DFT results

We ran r²SCAN on a (110)-oriented ordered Ta0.5Nb0.5Mo surface (space group P4/mmm, #123) (6.8 Å film) and found that its calculated E_g is 0.00 eV. We ran HSE06 on a (010)-oriented NbRu3Ni2Al4 surface (space group Amm2, #38) (4.2 Å film) and found that its calculated E_g is 0.00 eV.